1. solid Ru(C14H20Si2) (C14H20Si2 has SMILES C[Si](C)(c1ccc[cH-]1)[Si](C)(C)[c-]1cccc1), molecular crystal, space group P21/c, 4 formula units per primitive cell, hypothetical packing copied from the Os analogue: rev-vdW-DF2 d_avg(Ru–C) 2.185 angstrom, shortest intermolecular C···H distance 2.58 angstrom, closest intermolecular H···H contact 2.21 angstrom, closest intermolecular C···C contact 3.63 angstrom, shortest intermolecular Ru···C distance 4.06 angstrom
2. solid Ru(C7H7O)(C5H5) (C7H7O has SMILES CC([O-])=C1C=CC=C1), molecular crystal, space group P21/c, 4 formula units per primitive cell: rev-vdW-DF2 d_avg(Ru–C) 2.187 angstrom, shortest intermolecular O···H distance 2.35 angstrom, shortest intermolecular C···H distance 2.73 angstrom, closest intermolecular H···H contact 2.20 angstrom, shortest intermolecular Ru···C distance 4.23 angstrom
3. Ru3(CO)10(NO)2(cr), P21/c molecular crystal with 4 formula units in the primitive unit cell: rev-vdW-DF2 (remark: the crystal wasn't fully relaxed) d_avg(Ru–C) 1.931 angstrom, d_avg(Ru–N) 2.056 angstrom, mean Ru-Ru bond length 2.913 Å, mean bridged Ru-Ru distance 3.193 Å, shortest intermolecular O···C distance 2.98 angstrom, shortest intermolecular O···N distance 3.06 angstrom
4. solid Ru(C16H36Si4)(CO)3 (C16H36Si4 has SMILES C[Si](C)(C)C1=C([Si](C)(C)C)C([Si](C)(C)C)=C1[Si](C)(C)C), P21/c molecular crystal with 4 formula units in the primitive unit cell: rev-vdW-DF2 d_avg(Ru–C) 2.076 angstrom, shortest intermolecular C···H distance 2.82 angstrom, shortest intermolecular O···H distance 2.58 angstrom, closest intermolecular H···H contact 2.32 angstrom